At the r2SCAN meta-GGA level, monoclinic MoO₈Re₃ (P2) shows a formation energy per atom of -1.76 eV atom⁻¹.